rev-vdW-DF2//r²SCAN+rVV10 gives the reaction Ti(NMe2)4 → Ti(NMe2)3* + NMe2* (Ti(NMe2)4 = tetrakis(dimethylamido)titanium) at a full inhibitor layer of acetylacetone (enol) (bound by Hacac → C5H7O2* + ½ H2; 2.5 per nm²) on bare Ru(0001) surface (in-plane cell area 1.57 nm²) (remark: not checked against measurements; the inhibitors move aside, over an unknown barrier) a reaction energy before product desorption, relative to the separated reactants of 0.69 eV.
rev-vdW-DF2 gives MoCl* + H* → Mo* + HCl* on Mo(321) (remark: this method puts whole depositions too far uphill) a ΔEr (each adsorbed species calculated separately) of 2.70 eV.